* amorphous SiO2 surface with 4.1 OH groups per nm², band of the Mo-Cl stretch of Cl bonded to Mo (mixed with the skeletal bend at Si bonded to four O; skeletal bend at Mo bonded to four Cl and two O; 2 modes per cell) at the reacting site before the step O-H* + O-MoCl4* → (O)2MoCl3* + HCl (earlier: MoCl5 binds at O-H and loses Cl as HCl), computational cell 1.5 nm² in area: rev-vdW-DF2 (remark: not checked against measurements; one small patch, and a learned potential made the glass; less sure, as it couples to atoms that were held) infrared intensity (per cell, field normal to the surface) 68 km/mol
* unpassivated Si(100) reconstructed into asymmetric dimers with p(2×2) periodicity, band of the symmetric C-H stretch of CH2 bonded to C and N (the lower in wavenumber of 2 such; one mode per cell) at the reacting site after the step Hf(NEtMe)4 → Hf(NEtMe)3* + NEtMe*, computational cell 1.2 nm² in area: rev-vdW-DF2 (remark: not checked against measurements; the product may have lower forms) infrared intensity (per cell, field normal to the surface) 14 km/mol